crystal & symmetry & case & theory & remark & energy of formation [eV] \\
\hline
tetragonal Fe4 Sc1 Si2 & P4$_2$/mnm, no. 136 & neutral point defect Vac$_{\mathrm{Sc}}$, 28-atom simulation cell, with respect to the elemental phases & r2SCAN & doubtful: it relaxed to a cell whose proportions differ from the given one's by over 8% & 4.42 \\